Task: estimate the DFT (LDA) result for TaRuCN (P4/mmm) (on the lattice of TaNbCN).
Answer: density of states within about 0.2 eV of the Fermi level 0.705 states/eV per atom and mean Fermi velocity 3.707 10⁵ m/s

Task: estimate the DFT (PBEsol) result for Fe<sub>5</sub>Co<sub>6</sub>Pt<sub>2</sub>Ni (P4mm) (+1.5% uniaxial strain along [110]).
Answer: mean transverse strain -0.488 %

Task: estimate the DFT (PBEsol) result for WPt (P4/mmm).
Answer: density of states within about 0.2 eV of the Fermi level 0.787 states/eV per atom and mean Fermi velocity 4.428 10⁵ m/s

Task: estimate the DFT (LDA) result for SnGe<sub>3</sub> (P6<sub>3</sub>mc) (+3% uniaxial strain along [0001]).
Answer: volume 25.8 Å³/atom